Simulation summary

formula & symmetry & case & method & κL along c at 200 K (r2SCAN-BTE) [W/m-K] \\
\hline
orthorhombic Cs2K4Pd3C6 & C222_1 & temperature: 200 & r²SCAN & 0.55 \\